crystal	space group	case	method	remark	result
K2S2	P-62m	-	r2SCAN and r2SCAN+rVV10	-	low-frequency dielectric constant 5
LuU4O4S5	I4/mmm	-	r2SCAN meta-GGA	-	net magnetic moment μ 0.6 μB/atom
orthorhombic MgSiN2	Pna21	electrons	r2SCAN with spin–orbit coupling	-	absolute Seebeck coefficient S(T = 600 K) at doping level N = 1e+18 cm⁻³ -454 μV/K; absolute Seebeck coefficient S(T = 600 K) at doping level N = 1e+19 cm⁻³ -260 μV/K; absolute Seebeck coefficient S(T = 600 K) at doping level N = 1e+20 cm⁻³ -97 μV/K
Cu2ZnSnS4	P-42m	holes	r2SCAN with spin–orbit coupling	The undoped crystal's own electrons and holes change the coefficient by 10 μV/K or more up to 10¹⁸ per cm³ at 300 K, up to 10²⁰ at 600 K and up to 10²⁰ at 900 K, and the second set's often at heavier doping and lower temperature too. Those values, of which some even have their sign reversed, hang on the gap, and on giving electrons and holes the same relaxation time. r2SCAN usually makes a gap too narrow. HSE06 gives these bands a gap of 0.98 eV	absolute Seebeck coefficient S(T = 300 K) at doping level N = 1e+18 cm⁻³ 299 μV/K; absolute Seebeck coefficient S(T = 300 K) at doping level N = 1e+19 cm⁻³ 355 μV/K; absolute Seebeck coefficient S(T = 300 K) at doping level N = 1e+20 cm⁻³ 185 μV/K; absolute Seebeck coefficient S(T = 300 K) at doping level N = 1e+21 cm⁻³ 72 μV/K